Simulation summary

Compound; Symmetry; Case; Functional; Remark; Result; lab value
orthorhombic Ca₃SnSe₄; Cmmm; -; GAM; -; "calculated widest gap in the density of states around EF 1.851 eV; calculated gap between the highest occupied and lowest unoccupied levels 1.851 eV"; -
monoclinic In₂Al₃N₅; C2; -; HSE06; -; "calculated widest gap in the density of states around EF 2.981 eV; calculated gap between the highest occupied and lowest unoccupied levels 2.981 eV"; -
monoclinic PbBiO₂F; P2₁/m; neutral missing O atom (VO) (next to 3 Bi and 1 Pb), 30-atom simulation cell; M05-2X; -; "calculated widest gap in the density of states around EF 3.653 eV; calculated gap between the highest occupied and lowest unoccupied levels 3.653 eV"; -
ZrSe2I2; -; Hf substituting for Zr in a sheet, 16.7% Hf; PBEsol; -; "calculated widest gap in the density of states around EF 1.308 eV; calculated gap between the highest occupied and lowest unoccupied levels 1.308 eV"; -
zinc-blende InSb; F4̄3m; Y-for-In substitution (YIn), site fraction 1/16; HSEsol; -; "calculated widest gap in the density of states around EF 0.737 eV; calculated gap between the highest occupied and lowest unoccupied levels 0.737 eV"; undoped InSb (F-43m): band gap 0.17 eV (298 K)
rhombohedral Al₄C₃; -; Ir-for-Al substitution (IrAl) (4-fold site), site fraction 1/36; HSE06; -; "calculated widest gap in the density of states around EF 1.463 eV; calculated gap between the highest occupied and lowest unoccupied levels 1.463 eV"; undoped Al4C3 (R-3m): band gap 2.0 eV (approximate value)
tetragonal Cs₂SeF₂Cl₄; I4/mmm; neutral missing Se atom (VSe), 36-atom simulation cell; r2SCAN; -; "calculated widest gap in the density of states around EF 2.362 eV; calculated gap between the highest occupied and lowest unoccupied levels 0.000 eV"; -
chalcopyrite ZnSnP2; I-42d; Se substituting for Sn, 1 in 10; evGW0@r²SCAN; -; "calculated widest gap in the density of states around EF 1.096 eV; calculated gap between the highest occupied and lowest unoccupied levels 1.096 eV"; undoped ZnSnP2 (I-42d): band gap 1.45 eV (298 K)
trigonal GaAlSeS; P3m1; neutral S on the Se site (SSe), 36-atom simulation cell; DD-r²SCANH+SOC; -; "calculated widest gap in the density of states around EF 2.531 eV; calculated gap between the highest occupied and lowest unoccupied levels 2.531 eV"; -
trigonal WMoSe₃Te; P3̄m1; Sb-for-Te substitution (SbTe), site fraction 1/8; MN15; doubtful: the run may have ended in a false, metastable or unconverged electronic or spin state; "calculated widest gap in the density of states around EF 0.765 eV; calculated gap between the highest occupied and lowest unoccupied levels 0.000 eV; net spin magnetic moment per cell 0.500 Bohr magnetons; largest local magnetic moment (spin contribution) 0.107 Bohr magnetons"; -
rhombohedral AlN; R3m; As-for-N substitution (AsN) (site 2 of 5), site fraction 1/35; PBEsol+D4; -; "calculated widest gap in the density of states around EF 2.868 eV; calculated gap between the highest occupied and lowest unoccupied levels 2.868 eV"; undoped AlN (phase not stated): band gap 6.3 eV (5 K)
tetragonal CaAu₂O₄; I4₁/a; -; optB88-vdW; -; "calculated widest gap in the density of states around EF 1.623 eV; calculated gap between the highest occupied and lowest unoccupied levels 1.623 eV"; -